Simulation summary

Q: What does revPBE0 give for K$_{2}$NiPbN$_{6}$O$_{12}$ (space group Fm-3, No. 202)?
A: The calculated widest gap near the Fermi level is 3.990 eV, the calculated gap between filled and empty levels is 3.990 eV and the largest spin moment on one atom is 1.579 μB.

Task: estimate the BEEF-vdW result for NbVO$_{5}$ (space group Pnma, No. 62).
Answer: calculated widest gap near the Fermi level 2.020 eV and calculated gap between filled and empty levels 2.020 eV

Task: estimate the HSE06 hybrid DFT result for a Ge dopant on a Sn site in stannite Cu₂HgSnTe₄ (sublattice concentration 1/4).
Answer: calculated widest gap near the Fermi level 0.348 eV and calculated gap between filled and empty levels 0.348 eV

Task: estimate the HSE06 hybrid DFT result for SrPbTi$_{2}$O$_{6}$ (space group P-1, No. 2).
Answer: calculated widest gap near the Fermi level 3.950 eV and calculated gap between filled and empty levels 3.950 eV
As measured, Pb0.5Sr0.5TiO3 (alloy) has an optical gap of 3.55 eV (film).